DFT results

BiNi (space group #63); LDA; net moment: 0.00 μB/atom
NiCo3(0001) slab (space group #194); r2SCAN; adsorption energy of O by r2SCAN: -0.30 eV